Relaxed structures from a DFT study of Ti on In's site at the In core of the 30° Shockley partial in InP (F-43m)

They can include metastable forms and reference structures, such as a clean host or a free molecule. Learned potentials proposed many of the starting structures, and made any amorphous part.

The defect in the dipole's cell (In287P288Ti, net moment 1 μB), relaxed in r2SCAN:
576
Lattice="22.3452 -20.4671 0.9988 21.172 20.4671 -0.9253 0 0 16.707" pbc="T T T"
P 13.005 9.788 -0.408
In 27.551 7.218 -0.255
P 27.514 9.775 -0.256
In 15.435 10.63 -0.278
In 29.909 10.641 -0.339
P 15.464 13.19 -0.252
P 17.896 6.388 -0.229
P 25.145 6.373 -0.196
In 20.315 7.229 -0.193
P 20.284 9.784 -0.208
In 22.697 10.63 -0.203
P 22.697 13.186 -0.163
In 25.103 14.036 -0.198
In 17.883 14.057 -0.167
In 25.222 3.818 -0.135
P 17.945 16.616 -0.062
P 25.127 16.591 -0.113
In 20.371 17.474 -0.053
In 15.861 0.442 0.033
In 22.949 0.414 0.024
P 13.522 -0.48 0.14
In 28.004 -2.978 0.233
In 13.549 -3.036 0.294
P 32.959 -3.757 0.358
In 11.177 -6.569 0.487
In 32.945 -6.335 0.479
P 11.226 -4.052 0.496
P 8.737 -7.284 0.622
In 6.343 -3.007 0.74
In 35.397 -2.964 0.813
P 6.387 -0.443 0.874
In 4.05 0.468 0.998
P 42.915 -0.434 1.116
In 40.506 0.423 1.215
P 4.404 3.002 1.249
P 35.725 -0.46 1.277
In 6.855 3.832 1.307
P 6.919 6.388 1.422
P 9.974 -0.638 1.633
In 35.941 3.86 1.555
P 35.98 6.418 1.57
In 9.357 7.204 1.617
P 11.892 2.921 1.717
P 33.532 3.113 1.692
In 31.15 7.285 1.707
P 31.132 9.831 1.733
In 11.793 10.668 1.662
In 14.303 3.826 1.843
P 14.245 6.382 1.762
P 28.765 6.388 1.828
In 16.67 7.229 1.85
P 16.654 9.786 1.822
In 26.312 10.626 1.839
In 28.829 3.828 1.887
P 21.525 6.378 1.902
In 23.938 7.224 1.893
P 23.904 9.78 1.882
In 19.073 10.638 1.879
P 19.088 13.196 1.918
P 26.304 13.183 1.876
In 21.503 14.049 1.934
P 31.369 -0.43 2.008
P 19.186 2.976 1.952
P 26.432 2.969 1.957
In 21.599 3.823 1.967
P 21.559 16.606 2.028
In 23.97 17.469 2
P 24.189 -0.44 2.11
In 12.244 0.41 2.143
In 19.351 0.427 2.133
In 26.592 0.415 2.075
P 16.95 -0.427 2.184
P 19.515 -17.481 2.319
In 21.921 -16.62 2.259
P 22.003 -14.061 2.34
In 24.418 -13.21 2.344
In 21.998 -6.391 2.339
P 21.934 -3.836 2.262
In 17.104 -2.98 2.299
In 24.348 -2.991 2.269
In 33.645 0.652 2.345
In 17.203 -13.194 2.403
P 24.446 -10.65 2.373
P 17.203 -10.639 2.429
In 19.611 -9.794 2.378
In 26.867 -9.804 2.417
P 19.586 -7.237 2.359
P 26.862 -7.244 2.384
In 14.753 -6.405 2.449
P 14.71 -3.847 2.409
P 29.244 -3.831 2.354
In 31.666 -2.947 2.395
In 29.285 -6.391 2.458
In 9.962 -3.103 2.478
P 31.725 -10.689 2.56
In 12.377 -9.822 2.569
P 12.358 -7.27 2.611
P 34.16 -7.226 2.596
In 7.532 -6.436 2.718
In 36.593 -6.404 2.824
P 7.558 -3.884 2.777
In 7.82 0.429 2.804
P 36.638 -3.85 2.902
In 39.061 -2.938 3.011
P 2.957 -0.438 3.103
P 39.103 -0.37 3.211
In 0.564 0.434 3.163
Ti 36.728 0.372 3.392
P 8.134 2.929 3.378
P 37.083 2.852 3.604
In 10.591 3.725 3.745
P 10.584 6.309 3.727
In 34.78 7.264 3.667
In 32.383 3.978 3.8
P 32.351 6.508 3.796
In 13.001 7.213 3.833
P 13.006 9.786 3.77
In 29.927 10.657 3.833
P 17.889 6.375 3.95
In 27.558 7.237 3.918
P 27.525 9.793 3.919
In 15.432 10.638 3.9
P 15.454 13.201 3.924
P 15.527 2.97 3.969
P 30.037 2.973 3.964
In 17.955 3.818 4.025
In 25.221 3.823 4.037
P 25.153 6.38 3.978
In 20.308 7.225 3.985
P 20.286 9.783 3.967
In 22.7 10.635 3.974
P 22.713 13.195 4.011
In 17.872 14.064 3.998
In 25.122 14.052 3.978
In 30.157 0.399 4.105
P 22.818 2.971 4.063
P 17.922 16.625 4.089
P 25.187 16.614 4.06
In 20.346 17.476 4.117
P 20.588 -0.436 4.207
P 27.765 -0.447 4.196
In 15.663 0.425 4.235
In 22.984 0.42 4.188
P 23.125 -17.475 4.34
In 25.544 -16.612 4.343
In 20.724 -2.988 4.345
In 18.276 -16.641 4.414
P 25.626 -14.055 4.436
In 20.788 -13.214 4.433
P 23.211 -7.242 4.436
In 18.38 -6.394 4.45
P 18.321 -3.839 4.38
P 25.572 -3.843 4.377
In 27.993 -2.991 4.417
P 13.222 -0.435 4.369
P 18.381 -14.073 4.479
In 28.051 -13.208 4.501
P 20.811 -10.651 4.465
P 28.091 -10.646 4.517
In 16.003 -9.8 4.529
In 23.226 -9.801 4.458
P 15.977 -7.247 4.52
In 25.631 -6.4 4.461
P 32.994 -3.73 4.541
In 13.476 -2.987 4.476
P 13.604 -10.658 4.624
In 30.519 -9.795 4.628
P 30.536 -7.22 4.566
In 11.115 -6.361 4.673
In 32.958 -6.316 4.656
P 11.058 -3.768 4.689
P 8.733 -7.257 4.797
In 6.43 -2.999 4.907
In 35.458 -2.967 5.007
P 6.729 -0.439 4.997
In 4.282 0.427 5.135
In 33.678 0.656 5.18
P 42.808 -0.428 5.268
In 40.392 0.431 5.317
P 4.442 2.982 5.413
P 35.916 -0.475 5.539
In 6.88 3.817 5.463
P 6.932 6.379 5.583
In 35.956 3.899 5.669
P 35.981 6.446 5.747
In 9.363 7.206 5.784
In 11.796 10.674 5.837
P 11.841 2.886 5.925
P 33.567 3.11 5.865
P 14.231 6.36 5.944
In 31.144 7.294 5.901
P 31.13 9.838 5.913
In 14.274 3.795 6.032
In 28.817 3.834 6.031
P 28.759 6.392 6.001
In 16.659 7.217 6.025
P 16.65 9.778 5.994
In 19.069 10.636 6.05
In 26.311 10.621 6.016
P 19.193 2.975 6.126
P 26.422 2.97 6.13
In 21.605 3.822 6.143
P 21.528 6.377 6.077
In 23.94 7.221 6.066
P 23.902 9.777 6.058
P 19.088 13.196 6.08
P 26.298 13.175 6.058
In 21.503 14.051 6.101
P 31.516 -0.376 6.169
P 21.563 16.61 6.182
In 23.974 17.481 6.153
P 16.971 -0.436 6.281
P 24.162 -0.443 6.299
In 19.367 0.425 6.268
In 26.556 0.417 6.268
In 21.908 -16.619 6.428
P 21.93 -3.837 6.448
P 19.499 -17.484 6.479
P 21.996 -14.059 6.515
In 24.41 -13.2 6.52
P 24.446 -10.641 6.548
P 19.584 -7.235 6.543
In 21.997 -6.392 6.521
P 14.711 -3.857 6.535
P 29.269 -3.81 6.528
In 17.103 -2.988 6.455
In 24.344 -2.993 6.45
In 17.21 -13.186 6.579
P 17.205 -10.632 6.615
In 19.613 -9.791 6.558
In 26.869 -9.796 6.596
P 26.871 -7.234 6.561
In 14.759 -6.412 6.606
In 29.296 -6.375 6.635
In 31.693 -2.906 6.568
In 12.103 0.402 6.565
P 31.729 -10.686 6.733
In 12.377 -9.827 6.705
P 12.361 -7.277 6.7
P 34.163 -7.219 6.774
In 7.526 -6.452 6.906
In 9.925 -3.103 6.918
In 36.595 -6.397 7.011
P 7.526 -3.904 6.998
P 36.648 -3.837 7.118
In 39.088 -2.987 7.204
P 2.975 -0.421 7.179
In 7.678 0.447 7.228
In 0.568 0.437 7.255
P 39.327 -0.441 7.472
P 8.089 2.965 7.58
P 9.93 -0.629 7.742
In 36.951 0.461 7.671
P 37.096 3.017 7.768
In 34.765 7.281 7.847
In 10.559 3.745 7.941
P 10.575 6.323 7.905
P 13.006 9.789 7.945
In 32.368 3.903 7.96
P 32.356 6.457 7.963
In 12.997 7.217 8.009
In 29.91 10.641 8.014
P 15.557 2.975 8.142
P 30.003 3.001 8.128
P 17.896 6.387 8.124
In 27.552 7.219 8.099
P 20.283 9.786 8.142
P 27.514 9.775 8.098
In 15.434 10.633 8.074
In 22.697 10.631 8.149
P 15.466 13.195 8.098
In 30.205 0.456 8.205
P 22.815 2.968 8.243
In 17.971 3.836 8.197
In 25.222 3.818 8.218
P 25.145 6.374 8.158
In 20.315 7.23 8.159
P 22.695 13.188 8.186
In 17.891 14.044 8.178
In 25.102 14.037 8.154
P 25.124 16.593 8.235
P 27.806 -0.432 8.338
P 17.964 16.6 8.273
In 20.386 17.47 8.295
P 20.543 -0.431 8.392
In 15.861 0.441 8.388
In 22.949 0.414 8.375
P 23.129 -17.476 8.499
In 25.552 -16.617 8.498
In 20.706 -2.984 8.523
P 13.522 -0.48 8.495
In 18.327 -16.617 8.587
P 25.629 -14.059 8.599
In 20.8 -13.204 8.612
P 20.82 -10.645 8.642
In 23.233 -9.796 8.636
P 23.219 -7.238 8.612
In 18.365 -6.389 8.629
In 25.637 -6.393 8.637
P 18.298 -3.831 8.559
P 25.583 -3.836 8.551
In 13.549 -3.036 8.648
In 28.004 -2.977 8.586
P 18.394 -14.056 8.658
In 28.057 -13.223 8.667
P 28.092 -10.657 8.69
In 15.986 -9.793 8.708
P 15.957 -7.236 8.702
P 30.531 -7.228 8.743
P 32.98 -3.741 8.72
P 13.576 -10.629 8.803
In 30.518 -9.802 8.803
In 11.177 -6.569 8.84
In 32.951 -6.322 8.835
P 11.226 -4.052 8.849
P 8.737 -7.284 8.975
In 6.342 -3.006 9.091
In 35.42 -2.925 9.197
P 6.383 -0.442 9.22
In 4.045 0.469 9.337
P 42.97 -0.441 9.456
In 40.582 0.43 9.525
P 4.402 3.002 9.598
P 35.621 -0.399 9.661
In 6.854 3.832 9.658
P 6.92 6.389 9.774
In 35.93 3.89 9.881
P 35.971 6.441 9.92
P 9.97 -0.637 9.986
P 33.525 3.128 10.048
In 9.358 7.205 9.969
In 11.795 10.672 10.015
P 11.891 2.921 10.071
P 14.244 6.382 10.115
In 31.149 7.285 10.059
P 31.132 9.832 10.086
In 14.302 3.825 10.196
In 28.831 3.824 10.244
P 28.765 6.385 10.182
In 16.67 7.227 10.202
In 23.939 7.224 10.247
P 16.654 9.785 10.172
P 23.903 9.781 10.235
In 19.074 10.633 10.232
In 26.312 10.627 10.193
P 26.302 13.184 10.229
P 31.271 -0.454 10.334
P 19.187 2.976 10.306
P 26.432 2.969 10.31
In 21.6 3.823 10.322
P 21.526 6.379 10.256
P 19.091 13.19 10.27
In 21.505 14.045 10.287
In 26.589 0.415 10.421
P 21.564 16.602 10.38
In 23.974 17.468 10.354
P 16.952 -0.426 10.538
P 24.187 -0.44 10.461
In 12.241 0.409 10.497
In 19.355 0.427 10.487
In 21.935 -16.617 10.605
P 21.932 -3.836 10.615
In 24.346 -2.992 10.621
P 19.529 -17.478 10.657
P 22.006 -14.059 10.691
In 24.421 -13.21 10.696
P 24.446 -10.651 10.726
In 19.612 -9.792 10.731
P 19.586 -7.236 10.712
P 26.858 -7.248 10.737
In 21.998 -6.391 10.692
P 29.236 -3.839 10.707
In 17.104 -2.98 10.653
In 31.657 -2.952 10.744
In 33.512 0.665 10.698
In 17.202 -13.191 10.756
P 17.203 -10.636 10.783
In 26.866 -9.807 10.77
In 14.754 -6.404 10.803
In 29.28 -6.396 10.812
P 14.71 -3.846 10.763
In 9.96 -3.103 10.832
P 31.727 -10.686 10.913
In 12.377 -9.82 10.924
P 12.358 -7.269 10.965
P 34.165 -7.22 10.95
In 7.531 -6.436 11.071
P 7.555 -3.883 11.13
In 36.6 -6.4 11.177
In 7.813 0.429 11.155
P 36.662 -3.841 11.264
In 39.108 -3.006 11.368
P 2.979 -0.44 11.454
In 0.594 0.438 11.515
P 39.377 -0.458 11.59
In 36.988 0.374 11.719
P 8.13 2.928 11.731
P 37.101 2.959 11.933
In 34.776 7.269 12.026
In 10.589 3.723 12.098
P 10.583 6.307 12.08
P 13.006 9.784 12.123
In 32.384 3.987 12.164
P 32.347 6.515 12.152
In 13 7.211 12.185
In 29.927 10.656 12.187
P 15.527 2.97 12.322
P 30.04 2.967 12.319
P 17.889 6.374 12.303
P 25.155 6.378 12.332
In 20.308 7.224 12.34
In 27.56 7.234 12.272
P 20.285 9.783 12.323
P 27.525 9.791 12.272
In 15.432 10.632 12.251
In 22.7 10.634 12.328
P 15.457 13.194 12.275
In 25.121 14.052 12.333
P 22.82 2.971 12.417
In 17.955 3.817 12.379
In 25.224 3.821 12.393
P 22.712 13.194 12.367
In 17.881 14.041 12.361
P 25.185 16.615 12.417
In 22.991 0.419 12.545
In 30.129 0.388 12.464
P 17.944 16.597 12.463
In 20.363 17.464 12.479
P 27.74 -0.453 12.552
P 20.593 -0.436 12.562
In 15.663 0.425 12.589
P 23.129 -17.472 12.692
In 25.549 -16.612 12.696
P 18.322 -3.839 12.734
P 25.566 -3.847 12.73
In 20.725 -2.988 12.699
P 13.222 -0.435 12.722
In 18.319 -16.627 12.756
P 18.39 -14.063 12.831
P 25.628 -14.055 12.789
In 20.797 -13.209 12.786
P 20.814 -10.648 12.818
In 23.228 -9.8 12.811
P 23.209 -7.243 12.789
In 18.38 -6.393 12.804
In 25.629 -6.402 12.814
In 13.475 -2.987 12.83
In 27.986 -2.996 12.769
In 28.053 -13.21 12.854
P 28.091 -10.647 12.87
In 16.004 -9.798 12.883
P 15.977 -7.246 12.874
P 30.534 -7.225 12.919
P 32.993 -3.732 12.89
P 13.604 -10.654 12.98
In 30.519 -9.798 12.981
In 11.114 -6.362 13.027
In 32.954 -6.315 13.009
P 11.057 -3.769 13.043
P 8.732 -7.257 13.151
In 6.429 -2.999 13.262
In 35.461 -2.971 13.363
P 6.73 -0.439 13.353
In 4.283 0.427 13.497
In 33.601 0.653 13.494
P 42.89 -0.444 13.642
In 40.506 0.43 13.721
P 35.844 -0.475 13.841
P 4.44 2.982 13.77
In 6.879 3.815 13.818
P 6.931 6.377 13.938
In 35.959 3.893 14.041
P 35.981 6.443 14.1
In 9.362 7.204 14.138
P 33.57 3.105 14.219
In 11.794 10.67 14.19
P 11.84 2.886 14.278
P 14.23 6.359 14.297
In 31.144 7.295 14.261
P 16.649 9.776 14.348
P 31.13 9.839 14.269
In 14.273 3.794 14.385
In 28.822 3.828 14.388
P 21.528 6.376 14.431
P 28.761 6.389 14.356
In 16.658 7.216 14.378
In 23.94 7.22 14.42
P 23.902 9.777 14.412
In 19.069 10.632 14.409
In 26.311 10.62 14.369
P 19.088 13.192 14.449
P 26.297 13.175 14.412
P 31.478 -0.384 14.539
P 19.193 2.975 14.479
P 26.425 2.968 14.487
In 21.605 3.821 14.497
In 21.504 14.047 14.461
In 23.975 17.48 14.514
P 16.972 -0.436 14.634
In 19.369 0.425 14.621
In 26.564 0.415 14.638
P 21.565 16.606 14.551
P 24.168 -0.443 14.661
P 19.513 -17.479 14.836
In 21.921 -16.616 14.788
P 21.93 -3.837 14.802
In 17.104 -2.988 14.809
In 24.344 -2.994 14.805
P 22 -14.057 14.869
In 17.21 -13.189 14.934
In 24.414 -13.2 14.874
P 24.446 -10.642 14.902
In 19.613 -9.791 14.912
In 26.868 -9.798 14.949
P 19.584 -7.235 14.897
P 26.866 -7.238 14.914
In 21.996 -6.393 14.875
P 14.711 -3.857 14.889
P 29.259 -3.819 14.879
In 31.68 -2.911 14.913
In 12.102 0.402 14.918
P 17.205 -10.634 14.968
In 14.759 -6.412 14.961
In 29.29 -6.381 14.986
P 31.728 -10.689 15.087
In 12.378 -9.829 15.063
P 12.361 -7.279 15.055
P 34.161 -7.224 15.125
In 7.526 -6.452 15.26
In 9.925 -3.103 15.272
In 36.597 -6.413 15.363
P 7.526 -3.904 15.352
P 36.653 -3.858 15.46
In 39.089 -2.994 15.558
P 2.986 -0.424 15.55
In 0.583 0.435 15.649
In 7.678 0.446 15.585
P 39.336 -0.447 15.806
In 36.955 0.447 15.944
P 8.088 2.965 15.934
P 9.93 -0.629 16.097
P 37.099 3.003 16.125
In 34.771 7.269 16.206
In 10.559 3.744 16.295
In 32.375 3.9 16.312
P 10.574 6.322 16.26
P 32.359 6.453 16.321
In 12.996 7.216 16.362
P 15.556 2.975 16.495
P 30.009 2.999 16.488
In 17.97 3.836 16.55
In 30.228 0.454 16.595
P 22.815 2.967 16.597
P 20.543 -0.432 16.747
P 27.825 -0.43 16.712
P 23.129 -17.476 16.864
In 18.329 -16.624 16.947
In 25.552 -16.617 16.858
P 18.298 -3.832 16.913
P 25.584 -3.835 16.905
In 20.706 -2.984 16.877
P 18.394 -14.061 17.011
P 25.628 -14.06 16.955
In 20.799 -13.206 16.967
In 28.056 -13.225 17.022
P 28.089 -10.659 17.044
P 20.82 -10.646 16.995
In 23.233 -9.797 16.99
P 23.219 -7.239 16.966
In 18.365 -6.39 16.983
In 25.638 -6.393 16.99
In 15.987 -9.795 17.061
P 15.957 -7.238 17.055
P 30.525 -7.234 17.095
P 13.579 -10.637 17.16
In 30.515 -9.807 17.157
